Computed values

Q: What does DFT-PBE give for a neutral Al-on-In antisite (site 3 of 4) in ScIn4AlN6 (Cm) (36-atom cell)?
A: The calculated widest gap near the Fermi level is 0.815 eV and the calculated gap between filled and empty levels is 0.815 eV.

Task: estimate the HSE06@PBE result for edgarbaileyite (Hg₆Si₂O₇).
Answer: calculated widest gap near the Fermi level 2.086 eV and calculated gap between filled and empty levels 2.086 eV